## Ga5P2As2Sb (R3m, No. 160), (11-20) face, 8.1-Å-thick slab
LDA results
electron affinity: 4.1 eV

## GeSiO4 (P2_12_12, No. 18), (010) face, 9.4-Å-thick slab
HSE06 results
ionization energy: 8.7 eV

## ZrHfN2 (Pmma, No. 51)
PBE results
density of states within about 0.4 eV of the Fermi level: 0.246 states/eV per atom

## CdSnP2 (R3m)
PBEsol results
lattice constant a: 4.167 Å
lattice constant c: 20.21 Å
density: 4.805 g/cm³
mean distance to the nearest neighbour: 2.500 Å
shortest distance between two atoms: 2.448 Å
measured: CdSnP2 (chalcopyrite, I-42d): density 4.85 g/cm³ (298 K, X-ray)